Computed values

crystal, space group, theory, remark, ΔHf [eV atom⁻¹]
ScPdGa, "P6̄2m, no. 189", WC, doubtful: it includes the strain energy of another functional's geometry, -0.89
Lu4C3, I-43d, r²SCAN, -, -0.56
Pt₂Pd₂Sn, "C2/m, no. 12", TM, doubtful: it includes the strain energy of another functional's geometry, -0.40
Ag4TeS5, I4/m, LAK, -, -0.08
Y₅Fe₂, "C2/c, no. 15", vdW-DF2, doubtful: it includes the strain energy of another functional's geometry, -0.07
V5Ru2Fe, I4/mmm, PBEsol, -, -0.27
Sr2CaYMg8Pt4, Cm, r²SCAN, -, -0.67
CsRb₂Au₃Sb₂, "R3̄m, no. 166", PET-OMat-S (machine-learned potential), -, -0.49
NaLi7O8, Imm2, SCAN+rVV10, doubtful: it includes the strain energy of another functional's geometry, -1.54
YNi₂CuGa₄, "R3̄m, no. 166", SevenNet-l3i5 (machine-learned potential), -, -0.43
Li₂Ba₂ZrS₅, "C2/m, no. 12", optB88-vdW, doubtful: it includes the strain energy of another functional's geometry, -1.99
Sc₄HfZr₃Ir₄Co₄, "P4̄3m, no. 215", PBEsol, -, -0.65